Compound  Space group  Method  Result
chalcopyrite silver gallium selenide  I$\bar{4}$2d  DFT-r2SCAN  shear modulus 17 GPa; Young's modulus 47 GPa
Ca$_2$Ge$_3$O$_8$  C2/m  DFT-r2SCAN  density 4.67 g/cm³; energy above competing phases 15 meV/atom; cohesive energy 5.30 eV/atom